DFT results

crystal, symmetry, case, expt., functional, result
BaPbO2, Fdd2, -, -, r2SCAN, magnetic moment per atom 0.00 Bohr magnetons per atom
RbTlBi2S4, C2, -, -, r2SCAN, magnetic moment per atom 0.00 Bohr magnetons per atom
Li2BeF4, Fd-3m, -, "Li2BeF4 (hexagonal, R-3): formation enthalpy -2272.7 kJ/mol (298 K)", r2SCAN+rVV10, formation energy -3.35 eV atom⁻¹
Zr2TiAlH, P4/mmm, -, -, r2SCAN, theoretical density 5.39 g cm⁻³; signed distance to the hull of all other phases (positive above) 38 meV atom⁻¹; E_coh 4.79 eV atom⁻¹; DOS at E_F 0.76 per eV per atom
Y8O8TeS3, P-3m1, temperature: 300, -, "Boltzmann equation in PET-MAD, on a structure that the potential relaxed and DFT didn't", "Tr(κ_L)/3 at 300 K (BTE, ML interatomic potential) 9.76 W/(m K); largest principal value of the lattice thermal conductivity tensor at 300 K (machine learning interatomic potential, phonon BTE) 11.79 W/(m K); LTC in the most thermally resistive direction at 300 K from the phonon Boltzmann equation with MLIP force constants 5.69 W/(m K); max-to-min anisotropy ratio of the phonon thermal conductivity at 300 K from BTE calculations with a machine-learned force field 2.07; Tr(κ_L)/3 of the isotope-pure crystal at 300 K from the phonon Boltzmann equation with an ML interatomic potential 9.90 W/(m K); MLIP-predicted mean relative line width of the phonon modes at 300 K from the Peierls-Boltzmann equation 1.2 %"
LiCa2CuSb4, I-4m2, -, -, r2SCAN+rVV10, magnetic moment per atom 0.00 Bohr magnetons per atom
Cs4Th3O8, R-3m, -, -, HSE06, calculated band gap 3.37 eV
K2NaScF6, I4/m, -, -, r2SCAN, formation energy -3.58 eV atom⁻¹